Computed values

| crystal | symmetry | case | functional | remark | result |
|---|---|---|---|---|---|
| Ti2Au intermetallic | I4/mmm, no. 139 | (0 0 1) surface, 22.3 Å film | HSE03 | - | work function Φ 4.18 eV |
| Mg4La2PtPd | Amm2 | (010) surface, 6.4 Å film | r²SCAN+D3(BJ)+SOC | - | work function Φ 3.19 eV |
| Ba3Mg4Zn4 intermetallic | I-42m, no. 121 | La-on-Ba substitution, 1 in 9 | PET-OMat-S (machine-learned potential) | - | energy of substitution 0.16 eV |
| Pt2AuCu | P63/mmc | - | vdW-DF-cx | - | calculated band gap E_g 0.00 eV |
| HgCd2Se2Te(0 1 0) slab | Cm, no. 8 | 6.6 Å film | PBEsol | - | electron affinity 4.17 eV |
| MgLaYAg intermetallic | P4mm, no. 99 | - | WC | doubtful: it includes the strain energy of another functional's geometry | formation energy from the elements -0.18 eV atom⁻¹ |
| NbSe2 | P63/mmc | - | rev-vdW-DF2 | - | electronic DOS in a window of about ±0.4 eV centered on the Fermi energy 0.649 states/eV per atom |
| calcium aluminum silicide Ca2AlSi | Amm2, no. 38 | (0 1 0) surface, 15.5 Å film | r²SCAN+D3(BJ)-ATM | - | electronic DOS in a window of about ±0.2 eV centered on the Fermi energy 0.399 states/eV per atom |
| ε-FeSi | - | Sn-on-Fe substitution, 1 in 16 | PBEsol | doubtful | energy of substitution 3.85 eV |
| gold tin antimonide AuSn2Sb | R-3m, no. 166 | - | r²SCAN+SOC | - | electronic DOS in a window of about ±0.2 eV centered on the Fermi energy 0.395 states/eV per atom; average band velocity magnitude at E_F 9.926 10⁵ m/s |
| Hf2S3Se | P-3m1 | - | HSE06+D3 | - | a-axis lattice constant 7.288 Å; lattice parameter c 6.137 Å; density 6.260 g/cm^3; average nearest-neighbor distance ⟨d_NN⟩ 2.554 Å; mean layer spacing 6.137 Å |
| ordered Hf0.5Zr0.5Au | P4mm, no. 99 | neutral O in an interstitial position, 32-atom cell, from the pure elements | WC | doubtful: it includes the strain energy of another functional's geometry | energy of formation -5.33 eV |
| CsK3H4S2Se2 | P1 | - | r2SCAN | - | density 2.456 g/cm^3; average nearest-neighbor distance ⟨d_NN⟩ 1.943 Å; a-axis lattice constant 6.902 Å; cell length b 6.975 Å; lattice parameter c 7.473 Å; average distance from Cs to its 10 nearest neighbors 3.431 Å |
| Y5Ir4In intermetallic | P4/mmm, no. 123 | (1 1 0) surface, 9.4 Å film | N12 | - | calculated band gap E_g 0.00 eV |
| Fe5Pt3PdNi intermetallic | P4mm, no. 99 | (1 1 0) surface, 5.6 Å film | HSE06 | - | calculated band gap E_g 0.00 eV |
| Sn3Ge2S2Se8 | P-3m1, no. 164 | P-on-S substitution, 1 in 6 | optB86b-vdW | - | electronic DOS in a window of about ±0.4 eV centered on the Fermi energy 0.387 states/eV per atom |
| zirconium vanadium boride ZrV2B2 | I4/mmm, no. 139 | (1 0 0) surface, 6.8 Å film | mBEEF | doubtful: it includes the strain energy of another functional's geometry | surface energy per unit area 3.05 J m⁻² |
| strontium calcium indium nitride SrCaInN | Cmcm, no. 63 | - | BEEF-vdW | - | electronic DOS in a window of about ±0.2 eV centered on the Fermi energy 0.324 states/eV per atom |
| Zr3TiSb2As2 | P3m1 | neutral Ti-on-Sb antisite (next to 3 Ti and 3 Zr), 32-atom cell | HSE06 | - | electronic DOS in a window of about ±0.4 eV centered on the Fermi energy 0.432 states/eV per atom |
| V5Al4 intermetallic | I4/mmm, no. 139 | - | LDA | - | electronic DOS in a window of about ±0.4 eV centered on the Fermi energy 0.718 states/eV per atom |
| InAl3N2P2 | Pm | Sn substituting for In, 1 in 4 | r2SCAN | - | energy of substitution 1.30 eV |
| titanium tantalum carbide TiTa2C2 | C2/c, no. 15 | - | HSE06 | - | electronic DOS in a window of about ±0.2 eV centered on the Fermi energy 0.415 states/eV per atom |
| SnGe3 | Imm2 | - | PBEsol | - | formation energy from the elements 0.07 eV atom⁻¹ |
| SrInClBr2 | P21/m | (010) surface, 14.1 Å film | r²SCAN+SOC | - | electron affinity 2.28 eV |